compound & case & theory & remark & thermochemical threshold at 0 K [eV] \\
\hline
the gas-phase ion-pair formation e⁻ + BMe2(NH3) → BMe2⁻ + NH3⁺ + e⁻ & - & ωB97M-V//ωB97X-D3(BJ) & not checked against measurements & 10.85 \\
gas-phase EI fragmentation pathway GeF₃(OH) + e⁻ → GeF₂(OH) + F⁺ + 2e⁻ & - & r2SCAN-D4//ωB97X-D3(BJ) & not checked against measurements & 22.74 \\
gas-phase EI fragmentation VCl₂ + e⁻ → [VCl]⁺ + Cl + 2e⁻ & - & ωB97M-V//ωB97X-D3(BJ) & not checked against measurements & 12.13 \\
gas-phase dissociative electron attachment e⁻ + AlMeF2 → AlF2 + CH3⁻ & - & PBE0-D3(BJ)//ωB97X-D3(BJ) & not checked against measurements & 3.57 \\
electron attachment to an isolated CF₃CHFCF₃ molecule with dissociation into neutral CF₃CHF and the CF₃⁻ anion & parent molecule: 1,1,1,2,3,3,3-heptafluoropropane & r2SCAN-D4//ωB97X-D3(BJ) & not checked against measurements & 2.09 \\
gas-phase EI fragmentation pathway Ge(NH₂)₂ + e⁻ → [Ge(NH₂)]⁺ + NH₂ + 2e⁻ & - & r2SCAN-D4//ωB97X-D3(BJ) & not checked against measurements & 10.42 \\
reaction SF₃(g) + e⁻ → SF₂(g) + F⁻(g) & - & r2SCAN-D4//ωB97X-D3(BJ) & not checked against measurements & -0.41 \\
the gas-phase dissociative electron attachment e⁻ + Rh(Me-amd)(CO) → Rh(CO)⁻ + Me-amd & Me-amd: N,N'-dimethylacetamidinato & B2GP-PLYP-D3(BJ)//ωB97X-D3(BJ) & not checked against measurements & 1.79 \\
gas-phase dissociative electron attachment e⁻ + GePhCl3 → GeCl3⁻ + Ph & - & PBE0-D3(BJ)//ωB97X-D3(BJ) & not checked against measurements & -0.13 \\
gas-phase dissociative ionization e⁻ + PH2(SMe) → PH2⁺ + SMe + 2 e⁻ & - & PBE0-D3(BJ)//ωB97X-D3(BJ) & not checked against measurements & 12.68 \\
gas-phase EI fragmentation CuCl(CO) + e⁻ → [Cu(CO)]⁺ + Cl + 2e⁻ & - & B2GP-PLYP-D3(BJ)//ωB97X-D3(BJ) & not checked against measurements & 11.67 \\
H⁻ + Si(SiH₃)₂⁺ ion-pair channel of gas-phase SiH(SiH₃)₂ under electron impact & - & CCSD(T)//ωB97X-D3(BJ) & not checked against measurements & 10.24 \\
gas-phase dissociative electron attachment e⁻ + NbCl4(SMe) → NbCl4⁻ + SMe & - & PBE0-D3(BJ)//ωB97X-D3(BJ) & not checked against measurements & -0.49 \\
gas-phase dissociative ionization e⁻ + Hf(NMe2)(OH)3 → Hf(NMe2)(OH)2 + OH⁺ + 2 e⁻ & - & ωB97M-V//ωB97X-D3(BJ) & not checked against measurements & 18.63 \\
gas-phase EI fragmentation WFCl₂ + e⁻ → [WCl₂]⁺ + F + 2e⁻ & - & CCSD(T)//ωB97X-D3(BJ) & not checked against measurements & 13.66 \\
H⁻ + SiFCl₂⁺ ion-pair channel of gas-phase SiHFCl₂ under electron impact & - & ωB97M-V//ωB97X-D3(BJ) & not checked against measurements & 11.32 \\
gas-phase dissociative electron attachment e⁻ + GaMe2(CH2SiMe3) → GaMe(CH2SiMe3)⁻ + CH3 & - & B2GP-PLYP-D3(BJ)//ωB97X-D3(BJ) & not checked against measurements & 2.06 \\
the gas-phase dissociative ionization e⁻ + Ru(allyl)(CO)3 → Ru(allyl)(CO)2⁺ + CO + 2 e⁻ & - & PBE0-D3(BJ)//ωB97X-D3(BJ) & not checked against measurements & 8.54 \\
dissociative electron attachment to gas-phase SnFI yielding SnI⁻ + F & - & CCSD(T)//ωB97X-D3(BJ) & not checked against measurements & 3.45 \\
the gas-phase dissociative ionization e⁻ + Ir(Me-amd)(CO)2 → Ir(Me-amd)(CO)⁺ + CO + 2 e⁻ & Me-amd: N,N'-dimethylacetamidinato & B2GP-PLYP-D3(BJ)//ωB97X-D3(BJ) & not checked against measurements & 9.85 \\
the gas-phase dissociative ionization e⁻ + Ti(SH)3 → Ti(SH)2⁺ + SH + 2 e⁻ & - & r2SCAN-D4//ωB97X-D3(BJ) & not checked against measurements & 10.88 \\
gas-phase ion-pair formation e⁻ + (CH2SiH2)2 → C2H7Si2⁺ (SMILES [CH]1[SiH2]C[SiH2]1) (rearranged) + H⁻ + e⁻ & parent molecule: 1,3-disilacyclobutane & CCSD(T)//ωB97X-D3(BJ) & not checked against measurements & 10.02 \\
gas-phase dissociative ionization e⁻ + SiCl3(NMe2) → SiCl2(NMe2)⁺ + Cl + 2 e⁻ & - & CCSD(T)//ωB97X-D3(BJ) & not checked against measurements & 11.34 \\
gas-phase ion-pair formation e⁻ + GeMe3(acac) → GeMe3⁺ + acac⁻ + e⁻ & acac: acetylacetonato & r2SCAN-D4//ωB97X-D3(BJ) & not checked against measurements & 6.83 \\
reaction ZrF(NH₂)(g) + e⁻ → Zr(NH₂)(g) + F⁻(g) & - & CCSD(T)//ωB97X-D3(BJ) & not checked against measurements; a ground state's spin is unsure & 3.20 \\
gas-phase dissociative ionization e⁻ + BCl(NMe2)2 → B(NMe2)2 + Cl⁺ + 2 e⁻ & - & ωB97M-V//ωB97X-D3(BJ) & not checked against measurements & 18.31 \\
gas-phase dissociative electron attachment e⁻ + LiMe → Li + CH3⁻ & - & B2GP-PLYP-D3(BJ)//ωB97X-D3(BJ) & not checked against measurements & 1.97 \\
the gas-phase dissociative ionization e⁻ + Sn(OtBu)4 → Sn(OtBu)3 + OtBu⁺ (rearranged) + 2 e⁻ & - & ωB97M-V//ωB97X-D3(BJ) & not checked against measurements & 9.23 \\
gas-phase ion-pair formation e⁻ + SiH2(OSiMe3) → SiH(OSiMe3)⁺ + H⁻ + e⁻ & - & B2GP-PLYP-D3(BJ)//ωB97X-D3(BJ) & not checked against measurements & 9.76 \\
the gas-phase dissociative electron attachment e⁻ + ZrCl3(NEtMe) → ZrCl3⁻ + NEtMe & - & B2GP-PLYP-D3(BJ)//ωB97X-D3(BJ) & not checked against measurements; a ground state's spin is unsure; spin-contaminated & 2.73 \\
the gas-phase dissociative ionization e⁻ + CoO(OH) → Co(OH)⁺ + O + 2 e⁻ & - & PBE0-D3(BJ)//ωB97X-D3(BJ) & not checked against measurements & 12.31 \\
gas-phase dissociative ionization e⁻ + TeCl(NMe2) → Te(NMe2)⁺ + Cl + 2 e⁻ & - & ωB97M-V//ωB97X-D3(BJ) & not checked against measurements; spin-contaminated & 10.26 \\